VAgCd2 (P4/mmm) by PBEsol+DMFT → max. long-lived d moment (PM state) 3.765 Bohr magnetons, instantaneous d-shell moment (maximum over sites) 3.906 Bohr magnetons
CuBeSe2 (I-42d), -1% uniaxial strain along [110] by PBEsol+DMFT → max. long-lived d moment (PM state) 0.034 Bohr magnetons, instantaneous d-shell moment (maximum over sites) 0.454 Bohr magnetons, mass enhancement factor 1.017
CrRuP (Pnma), at 5 GPa by PBEsol+DMFT → max. long-lived d moment (PM state) 2.953 Bohr magnetons, instantaneous d-shell moment (maximum over sites) 3.330 Bohr magnetons
TaMnNi5Rh (Pmmm), -0.8% uniaxial strain along [010] by PBEsol+DMFT → max. long-lived d moment (PM state) 3.651 Bohr magnetons, instantaneous d-shell moment (maximum over sites) 3.793 Bohr magnetons
Ti2NbCu6 (P6/mmm), at 4.5 GPa by PBEsol+DMFT → max. long-lived d moment (PM state) 0.162 Bohr magnetons, instantaneous d-shell moment (maximum over sites) 1.749 Bohr magnetons, mass enhancement factor 1.145
FeIr3 (Pm-3m), +2.25% biaxial strain in the (111) plane, other dimensions held by PBEsol+DMFT (remark: doubtful: differences from other cells or methods may come from unequal k-meshes, smearings or other settings) → max. long-lived d moment (PM state) 1.252 Bohr magnetons, instantaneous d-shell moment (maximum over sites) 2.213 Bohr magnetons, mass enhancement factor 1.676
Ba2HfMoO6 (Fm-3m) by PBEsol+DMFT → max. long-lived d moment (PM state) 1.647 Bohr magnetons, instantaneous d-shell moment (maximum over sites) 2.102 Bohr magnetons
Ni3GeTe2 (P63/mmc) by PBEsol+DMFT → max. long-lived d moment (PM state) 0.084 Bohr magnetons, instantaneous d-shell moment (maximum over sites) 0.991 Bohr magnetons, mass enhancement factor 1.255
Gd6CoTe2 (P-62m), -3% uniaxial strain along [0001], other dimensions held by PBEsol+DMFT → max. long-lived d moment (PM state) 0.146 Bohr magnetons, instantaneous d-shell moment (maximum over sites) 1.452 Bohr magnetons, mass enhancement factor 1.052
V3Te4Se2 (P3m1) by PBEsol+DMFT → max. long-lived d moment (PM state) 0.889 Bohr magnetons, instantaneous d-shell moment (maximum over sites) 2.038 Bohr magnetons, mass enhancement factor 1.928
FeCo3Pt (P21/m), at 12 GPa by PBEsol+DMFT → max. long-lived d moment (PM state) 2.099 Bohr magnetons, instantaneous d-shell moment (maximum over sites) 2.535 Bohr magnetons
MnCu2Sn (I4/mmm) by PBEsol+DMFT (remark: not the ground state) → max. long-lived d moment (PM state) 3.297 Bohr magnetons, instantaneous d-shell moment (maximum over sites) 3.461 Bohr magnetons
NaFeSb2O6 (R3), on the lattice of NaFeBi2O6 by PBEsol+DMFT → max. long-lived d moment (PM state) 4.746 Bohr magnetons, instantaneous d-shell moment (maximum over sites) 4.770 Bohr magnetons
NbMn2Ga (Fm-3m), on the lattice of MoMn2Ga by PBEsol+DMFT → max. long-lived d moment (PM state) 1.518 Bohr magnetons, instantaneous d-shell moment (maximum over sites) 2.466 Bohr magnetons, mass enhancement factor 2.944
Sr2LaFe3O9 (P-3m1), -0.5% biaxial strain in the (0001) plane by PBEsol+DMFT → max. long-lived d moment (PM state) 3.985 Bohr magnetons, instantaneous d-shell moment (maximum over sites) 4.111 Bohr magnetons
TaRu2In (Fm-3m), +6.75% shear strain between [110] and [001] by PBEsol+DMFT → max. long-lived d moment (PM state) 0.045 Bohr magnetons, instantaneous d-shell moment (maximum over sites) 1.459 Bohr magnetons, mass enhancement factor 1.139
Fe2CoPt3 (P2/m) by PBEsol+DMFT → max. long-lived d moment (PM state) 2.708 Bohr magnetons, instantaneous d-shell moment (maximum over sites) 2.900 Bohr magnetons
Co2NiCu (P4mm) by PBEsol+DMFT → max. long-lived d moment (PM state) 0.873 Bohr magnetons, instantaneous d-shell moment (maximum over sites) 1.632 Bohr magnetons, mass enhancement factor 2.303
Hf6RuRh (I4/mmm) by PBEsol+DMFT → max. long-lived d moment (PM state) 0.103 Bohr magnetons, instantaneous d-shell moment (maximum over sites) 1.468 Bohr magnetons, mass enhancement factor 1.031
MoSe2 (P-3m1) by PBEsol+DMFT → max. long-lived d moment (PM state) 0.120 Bohr magnetons, instantaneous d-shell moment (maximum over sites) 1.797 Bohr magnetons, mass enhancement factor 1.123
D019 MoCo3 (P63/mmc) by PBEsol+DMFT → max. long-lived d moment (PM state) 0.222 Bohr magnetons, instantaneous d-shell moment (maximum over sites) 1.765 Bohr magnetons, mass enhancement factor 1.517
Co3Ni5 (I-4m2) by PBEsol+DMFT → max. long-lived d moment (PM state) 1.163 Bohr magnetons, instantaneous d-shell moment (maximum over sites) 1.714 Bohr magnetons, mass enhancement factor 2.537
Fe6Co2MnNi (P4mm) by PBEsol+DMFT → max. long-lived d moment (PM state) 2.259 Bohr magnetons, instantaneous d-shell moment (maximum over sites) 2.589 Bohr magnetons
Rb4CuAu3O8 (Cm), at 2 GPa by PBEsol+DMFT → max. long-lived d moment (PM state) 0.039 Bohr magnetons, instantaneous d-shell moment (maximum over sites) 0.827 Bohr magnetons